{"compound": "CoPO4 (cobalt(III) phosphate)", "space_group": "C2/m", "method": "r2SCAN+D3(BJ)", "volume [Å3/atom]": 9.4}